Formula, Space group, Case, experiment, Theory, Calculated largest eigenvalue gap in the neighborhood of the Fermi level [eV], Calculated highest occupied to lowest unoccupied eigenvalue gap [eV]
monoclinic Cd₃PCl₃, "Pm, no. 6", "Zn_Cd (site 2 of 3), 1 out of 12", undoped Cd3PCl3 (phase not stated): optical gap = 2.7 eV (UV-visible absorption), MS0, 1.659, 1.659
InGa4As4Sb, Cm, "neutral Ga vacancy (site 3 of 4), 30-atom cell", -, mBEEF, 0.390, 0.000